DFT results

Task: estimate the GFN1-xTB (tight binding) result for GeSi₂ (C2/m, #12) (+3% biaxial (001) strain at constant perpendicular cell length).
Answer: lowest Γ-point phonon frequency excluding acoustic modes (imaginary reported as negative) 92.19 1/cm

Q: What does DFT (LDA) give for RhCoAl₂ (Fm3̄m, #225)?
A: The lowest Γ-point phonon frequency excluding acoustic modes (imaginary reported as negative) is 224.9 1/cm.